{"compound": "Cd4ZnSe5", "space_group": "R3m, rhombohedral", "method": "HSE06+D3", "calculated E_g^dir [eV]": 1.63, "density ρ [g cm⁻³]": 5.68, "formation energy with respect to competing phases [meV/atom]": 16}
{"compound": "Na5Zr2F13", "space_group": "C2/m, monoclinic", "method": "hybrid DFT (HSE06)", "calculated band gap E_g [eV]": 8.59}
{"compound": "LiNiVO4 (lithium nickel vanadate)", "space_group": "P4_322, tetragonal", "method": "r²SCAN+U", "bulk modulus B_0 [GPa]": 135}
{"compound": "PrNiZn (11-20) surface", "space_group": "P-62m, hexagonal", "system": "treated as non-magnetic", "method": "DFT (r2SCAN)", "surface energy γ [J/m²]": 1.16}
{"compound": "TiTe3 (titanium tritelluride)", "space_group": "P2_1/m, monoclinic", "method": "the Boltzmann equation for a metal (on r²SCAN's electron-phonon coupling, with PBEsol's spin-orbit correction)", "r2SCAN electron mean free path at room temperature, including any spin-orbit correction [nm]": 3.2, "phonon-limited electrical resistivity at room temperature (r2SCAN, including any spin-orbit correction) [uOhm cm]": 104.11, "300 K resistivity of 8-nm-wide square nanowires from r2SCAN, corrected for spin-orbit interaction where applicable [uOhm cm]": 52.3, "electron Drude lifetime τ_D at room temperature from r2SCAN, with spin–orbit correction if any [fs]": 5.1, "resistivity anisotropy ρ_max/ρ_min": 62.60, "minimum eigenvalue of the electron-phonon resistivity tensor ρ_e-ph at room temperature [uOhm cm]": 47.91}
{"compound": "Zn2TiON2 (1 0 0) surface", "space_group": "Cmc2_1, orthorhombic", "method": "DFT (r2SCAN)", "E_vac − E_VBM [eV]": 5.71}
{"compound": "Rb2HgSnSe4", "space_group": "I-42m, tetragonal", "method": "r²SCAN+rVV10", "bulk modulus B_0 [GPa]": 24}
{"compound": "ScGaO3", "space_group": "Pna2_1, orthorhombic", "method": "r²SCAN+rVV10, at 0 K, by one route", "spontaneous polarization [μC/cm²]": 22.1}
{"compound": "HgBeSe2", "space_group": "I-42d, tetragonal", "system": "temperature: 300", "method": "Boltzmann equation in PBEsol", "PBEsol-BTE ⟨κ_lat⟩ at room temperature [W m⁻¹ K⁻¹]": 1.86, "phonon thermal conductivity κ_ph in the direction where it is lowest, from the Boltzmann equation with the PBEsol functional at room temperature [W m⁻¹ K⁻¹]": 1.72, "ratio of highest to lowest directional lattice thermal conductivity at room temperature from the Boltzmann transport equation with PBEsol": 1.12, "average phonon linewidth-to-frequency ratio at room temperature from the Boltzmann transport equation with PBEsol [%]": 2.59, "interband tunnelling share of κ_lat at room temperature (Boltzmann equation, PBEsol functional) [%]": 5.90}
{"compound": "Ge4Se9", "space_group": "Pca2_1, orthorhombic", "method": "r²SCAN+D4", "net spin moment [μB per atom]": 0.00}
{"compound": "β-tantalum oxynitride", "space_group": "P2_1/c, monoclinic", "method": "rev-vdW-DF2", "density ρ [g cm⁻³]": 10.88, "formation energy with respect to competing phases [meV/atom]": -76}
{"compound": "Rh2TiGe", "space_group": "I4/mmm, tetragonal", "method": "DFT (r2SCAN)", "cell volume per atom [Å³ per atom]": 14.1}